Calculated properties

| compound | space group | functional | intrinsic electrical conductivity in the a direction divided by the relaxation time at room temperature [×10¹⁸ per Ω m s] | intrinsic electrical conductivity in the a direction divided by the relaxation time at 600 K [×10¹⁸ per Ω m s] | intrinsic electrical conductivity in the a direction divided by the relaxation time at 900 K [×10¹⁸ per Ω m s] | relaxation-time-normalized electrical conductivity of the undoped crystal parallel to the c axis at room temperature [×10¹⁸ per Ω m s] | relaxation-time-normalized electrical conductivity of the undoped crystal parallel to the c axis at 600 K [×10¹⁸ per Ω m s] | relaxation-time-normalized electrical conductivity of the undoped crystal parallel to the c axis at 900 K [×10¹⁸ per Ω m s] |
|---|---|---|---|---|---|---|---|---|
| AgCu2SbSe4 | I-42m | HSE06 + SOC | 0.0048 | 0.18 | 0.76 | 0.0060 | 0.21 | 0.83 |